We ran DD-PBE0 on HSE06 geometries on a silicon dopant on an yttrium site neighboring a silicon dopant on an yttrium site in cubic Y2O3 [Ia-3, #206] (charge +1, spin 1/2, on the Y site with 6 O at a mean 2.28 Å and the Y site with 6 O at a mean 2.28 Å, about C1 symmetry, nucleus: O with 4 Y at 2.24 to 2.29 Å, 4.23 Å from the atom with the most spin) (remark: this charge is never the stable one) and found that its ¹⁷O hyperfine coupling (A_xx + A_yy + A_zz)/3 is -16.1 MHz, its anisotropic part b of the ¹⁷O hyperfine interaction (A∥ = a_iso + 2b) is -3.30 MHz, its eQV_zz/h at the ¹⁷O nucleus is -1.07 MHz and its Voronoi spin population of the atom is 0.062 electrons. When a chromium dopant on a titanium site in anatase TiO2 [I4_1/amd, #141] (charge +2, spin 1, about Cs symmetry, nucleus: O with 1 Cr at 1.87 Å and 2 Ti at 2.00 to 2.01 Å, 1.87 Å from the atom with the most spin, mean of 2 alike) is calculated with DD-PBE0 on HSE06 geometries (remark: a lower, rearranged state exists; the ground state is unsure), the ¹⁷O hyperfine coupling (A_xx + A_yy + A_zz)/3 is -4.84 MHz, the anisotropic part b of the ¹⁷O hyperfine interaction (A∥ = a_iso + 2b) is -5.65 MHz, the eQV_zz/h at the ¹⁷O nucleus is -3.51 MHz and the Voronoi spin population of the atom is 0.085 electrons. When Cu on Hf's site in HfSiO4 [I41/amd] (charge +1, spin 2, about C1 symmetry, nucleus: O with 1 Si at 1.64 Å, 1 Cu at 1.93 Å and 1 Hf at 2.16 Å, 1.93 Å from the atom with the most spin) is calculated with r2SCAN on HSE06 geometries (remark: a lower, rearranged state exists; in a test radical the isotropic part was over 25% off the all-electron value), the ¹⁷O hyperfine coupling (A_xx + A_yy + A_zz)/3 is -16.7 MHz and the anisotropic part b of the ¹⁷O hyperfine interaction (A∥ = a_iso + 2b) is -12.4 MHz. We ran HSE06 on an yttrium dopant on a hafnium site in HfZrO4 [Pc, #7] (polar orthorhombic phase, Hf and Zr in alternate (001) planes, charge +1, spin 1, about C1 symmetry, nucleus: O with 2 Zr at 2.11 to 2.16 Å, 1 O at 2.29 Å and 1 Y at 2.35 Å, 4.38 Å from the atom with the most spin) (remark: a lower, rearranged state exists; the defect's images may have set the spin's place) and found that its ¹⁷O hyperfine coupling (A_xx + A_yy + A_zz)/3 is -28.1 MHz, its anisotropic part b of the ¹⁷O hyperfine interaction (A∥ = a_iso + 2b) is -43.1 MHz, its eQV_zz/h at the ¹⁷O nucleus is -9.09 MHz, its quadrupolar asymmetry parameter η_Q is 0.11, its Voronoi spin population of the atom is 0.548 electrons and its local s-channel spin population (PAW-sphere projection) is 0.011 electrons.